First-principles data

[r²SCAN] cubic Ca4Ir7Sb6 (Im-3m): superconducting gap parameter Δ = 0.032 meV, London penetration length = 120 nm, coherence length = 1200 nm, renormalized Sommerfeld coefficient γ0(1 + λep) = 26 mJ/(K² mol of formula units), DOS at EF summed over both spin channels = 0.46 per eV per atom, plasma energy ħω_p = 2.0 eV
[r²SCAN] tetragonal Nb5Pd4P4 (I4/m): superconducting gap parameter Δ = 0.077 meV, London penetration length = 89 nm, coherence length = 600 nm, renormalized Sommerfeld coefficient γ0(1 + λep) = 18 mJ/(K² mol of formula units), DOS at EF summed over both spin channels = 0.41 per eV per atom, plasma energy ħω_p = 2.6 eV